Calculated properties

- Hg3ZnSe4 [Amm2]: r²SCAN largest Hg–ligand distance in the first coordination shell 2.688 Å
- Cu2HgSnSTe3 [Cm], +2% uniaxial strain along [010]: r²SCAN largest Hg–ligand distance in the first coordination shell 2.842 Å, average Poisson strain -0.608 %
- orthorhombic ordered Cd0.5Hg0.5S [Pna2_1]: HSE largest Hg–ligand distance in the first coordination shell 2.570 Å
- orthorhombic ordered Mg0.5Hg0.5Te [Pmn2_1], +1.5% [010] uniaxial strain: HSE largest Hg–ligand distance in the first coordination shell 2.858 Å, average Poisson strain -0.486 %
- monoclinic C2H6Hg [P2_1/c]: r²SCAN+D3(BJ) largest Hg–ligand distance in the first coordination shell 2.104 Å
- NaHgSe [C2/m], +1% uniaxial strain along [001]: GGA-PBEsol largest Hg–ligand distance in the first coordination shell 2.612 Å, average Poisson strain -0.257 %